DFT-PBEsol run on Co7Fe in Imm2 finished: energy of formation = 0.02 eV/atom
evGW0@PBEsol run on BaMg2Hg3O6 in C2/m finished: computed smallest direct gap = 3.498 eV
DFT-r2SCAN run on Rb2CaBr4 in I4/mmm finished: energy of formation = -2.24 eV/atom
DFT-r2SCAN run on Ni3AuCu2Sn2 in Amm2, uniaxially strained by +1% along [001] finished: lattice constant a = 4.276 Å, lattice constant b = 5.608 Å, lattice constant c = 9.460 Å, density = 10.80 g/cm³, mean distance to the nearest neighbour = 2.588 Å, shortest distance from Cu to its first shell of neighbours = 2.510 Å
DFT-r2SCAN run on η2-AlCu, +2.25% (001) biaxial strain finished: lattice constant a = 12.24 Å, lattice constant b = 4.160 Å, lattice constant c = 6.835 Å, density = 5.329 g/cm³, mean distance to the nearest neighbour = 2.458 Å, shortest distance from Cu to its first shell of neighbours = 2.405 Å; vs observed: unstrained AlCu (η, C2/m): density = 5.31 g/cm³
DFT-HSE06 run on WAs in Pnma, +1% (001) biaxial strain finished: volume = 16.2 Å³/atom
DFT-r2SCAN run on AlFeNi2C in P4/mmm finished: net moment = 0.32 μB/atom
TM run on FeCoZn in P63/mmc (remark: doubtful: it includes the strain energy of another functional's geometry) finished: energy of formation = 0.08 eV/atom
DFT-r2SCAN run on Ir3AlCu2 in P4mm finished: computed band gap = 0.00 eV
DFT-PBEsol run on Au2CuIn in I-4m2 finished: lowest optical phonon at the zone centre (negative if imaginary) = 68.21 cm⁻¹
DFT-PBEsol run on LaLu3As4 in Cmmm finished: energy of formation = -1.45 eV/atom
mBEEF run on KSeO4 in P-1 finished: computed band gap = 3.97 eV
MACE-MPA-0 (machine-learned potential) run on Co2Pb5 in R-3m finished: lowest optical phonon at the zone centre (negative if imaginary) = 51.52 cm⁻¹
BLYP run on AlB2-type MnB2 in P6/mmm (remark: not the ground state) finished: computed band gap = 0.00 eV; vs observed: band gap = 0 eV (a metal, no gap)
MACE-MPA-0 (machine-learned potential) run on TaWN2 in P-3m1 finished: energy of formation = -0.57 eV/atom
WC run on GaAl3P2Sb2 in Cm, +3% biaxial strain in the (001) plane (remark: doubtful: the gap is so narrow that the bands may be crossed or inverted) finished: computed smallest direct gap = 0.134 eV